reduced-density amorphous InGaZnO₄ (ρ = 4.75 g cm⁻³), Zn atom (bonded to 4 O; 2.47 Å from the defect) at interstitial H (charge -1; as a hydroxyl; nearest metals Ga at 2.3 Å, Zn at 2.5 Å, Ga at 2.7 Å, Ga at 2.8 Å and Zn at 3.0 Å) by r2SCAN (remark: not checked against measurements; a learned potential made the glass; it may ionize in a larger cell; metals trap two of the electrons, and in HSE06 such forms are almost never as stable as charge +1; includes a lasting rearrangement of the glass; without the cell's charged background, about 0.2 eV higher per unit of positive charge; with the core hole its sign may differ) => initial-state Zn 1s core-level binding energy shift relative to the Zn average in the defect-free film -0.97 eV, initial-state Zn 1s core-level shift (CLS) from the same atom's binding energy in the pristine structure -0.34 eV